First-principles data

SrCu2O2 (space group I41/amd), Rh substituting for Cu, 1 in 12
functional: WC
remark: doubtful: the moment doesn't fit the electron count, so bands are partly filled on this k-mesh
calculated occupied-unoccupied gap: 0.000 eV

N2TiZn (space group I-42d), C_N, 1 in 16
functional: vdW-DF2
calculated occupied-unoccupied gap: 0.412 eV

C3N (space group Cmmm), P_C (site 2 of 2), 1 in 24
functional: HSE06+D3(BJ)
remark: doubtful: the cell isn't fully relaxed
calculated occupied-unoccupied gap: 0.000 eV

L12 Pd3Sn (space group Pm-3m), Sb substituting for Pd, 1 in 24
functional: r2SCAN+rVV10
calculated occupied-unoccupied gap: 0.000 eV

AsB4PSb2 (space group I-42m), neutral V_Sb, 32-atom cell
functional: r2SCANh
remark: doubtful: the moment doesn't fit the electron count, so bands are partly filled on this k-mesh
calculated occupied-unoccupied gap: 0.000 eV
total magnetization of the cell: 1.5 μ_B
largest atomic spin magnetic moment: 0.156 μ_B

In3N2P (space group Cc), neutral N-on-P antisite, 36-atom cell
functional: HSE
calculated occupied-unoccupied gap: 0.096 eV

Cu2HgI4 (space group P-42m), Al substituting for Hg, 1 in 4
functional: DFT-LDA
calculated occupied-unoccupied gap: 0.000 eV

GeSi3 (space group P-4m2), neutral Si vacancy (site 5 of 5), 48-atom cell
functional: GGA-PBEsol
calculated occupied-unoccupied gap: 0.000 eV

Br3Cs5I2 (space group C2/m), Se_I, 1 in 6
functional: DD-r2SCANH
calculated occupied-unoccupied gap: 3.914 eV
total magnetization of the cell: 1 μ_B
largest atomic spin magnetic moment: 0.519 μ_B

half-Heusler LiZnAs (space group F-43m), neutral As interstitial, 48-atom cell
functional: r2SCAN+D4
calculated occupied-unoccupied gap: 0.089 eV

AsBiCoO5 (space group P-1), Sn_Bi, 1 in 4
functional: HISS
calculated occupied-unoccupied gap: 2.179 eV
total magnetization of the cell: 13 μ_B
largest atomic spin magnetic moment: 2.721 μ_B

In7P6Sb (space group R3m)
functional: B3LYP
calculated occupied-unoccupied gap: 0.141 eV

O6PbRuTe (space group P312), neutral Pb_i, 27-atom cell
functional: GGA-PBEsol
calculated occupied-unoccupied gap: 0.000 eV

As2GeTe4 (space group R-3m), Lu_Te (3-fold site), 1 in 16
functional: r2SCAN+rVV10
calculated occupied-unoccupied gap: 0.000 eV

Pb4SeSn4Te7 (space group Cm), neutral Pb_Te (site 1 of 7), 48-atom cell
functional: GGA-PBEsol
calculated occupied-unoccupied gap: 0.000 eV

ZrIBr2 (space group Amm2), Se substituting for Br (site 1 of 3), 1 in 16
functional: r2SCAN+D3(BJ)
calculated occupied-unoccupied gap: 0.000 eV
calculated largest spacing between adjacent energy levels near the Fermi level: 0.245 eV